With r2SCAN with HSE06 band edges, we obtain for a vacancy on the O sublattice in brannerite-type ZnV<sub>2</sub>O<sub>6</sub> [C2/m, monoclinic] (4i site at (0.31, 0, 0.43)) (remark: further charges may be stable) a FWHM at 300 K of the luminescence from hole capture by a centre of charge +1 of 0.52 eV. With r2SCAN with HSE06 band edges, we obtain for Li incorporated on the Ca sublattice in CaAl<sub>2</sub>O<sub>4</sub> [P2<sub>1</sub>/m, monoclinic] (remark: further charges may be stable) a photoluminescence linewidth at 300 K for recombination of a conduction-band electron with the defect in charge state 0 of 0.76 eV.